Within r²SCAN+rVV10, Bi1 La3 Se3 in R3c is found to have a density of 7.19 g/cm3, an E_compound − E_competing phases of 12 meV per atom and a cohesive energy E_c of 5.38 eV atom⁻¹.

ordered SrI₀.₅Cl₁.₅ in R3m was studied in r²SCAN+rVV10, where its density equals 3.50 g/cm3, its E_compound − E_competing phases equals 50 meV per atom and its cohesive energy E_c equals 4.20 eV atom⁻¹.

Within r2SCAN meta-GGA, Ge3 V5 in I4/mcm (spin polarization neglected) is found to have a density of 7.21 g/cm3, a cohesive energy E_c of 4.79 eV atom⁻¹ and a density of states at the Fermi level of 0.532 per eV per atom.

Ge1 Sb1 Zr1 in P4/nmm was studied in DFT (PBE), where its density equals 7.39 g/cm3, its E_compound − E_competing phases equals -13 meV per atom, its cohesive energy E_c equals 4.81 eV atom⁻¹ and its density of states at the Fermi level equals 0.34 per eV per atom.

In the lab, I1 S1 Sb1 (Pnma) shows a density of 5.33 g/cm³ (308 K, X-ray). I1 S1 Sb1 in Pnma was studied in DFT (PBE), where its density equals 4.55 g/cm3, its E_compound − E_competing phases equals -15 meV per atom and its cohesive energy E_c equals 2.68 eV atom⁻¹.

Within DFT (PBE), NaUSn6 in Fm-3m is found to have a density of 7.91 g/cm3, an E_compound − E_competing phases of 2 meV per atom, a cohesive energy E_c of 3.43 eV atom⁻¹ and a density of states at the Fermi level of 0.88 per eV per atom.

Within r2SCAN meta-GGA, CaFe2Se4 in C2/c is found to have a density of 4.17 g/cm3 and a cohesive energy E_c of 3.92 eV atom⁻¹.

K2 S9 Si4 in P1 was studied in r2SCAN meta-GGA, where its density equals 2.25 g/cm3, its E_compound − E_competing phases equals 65 meV per atom and its cohesive energy E_c equals 4.06 eV atom⁻¹.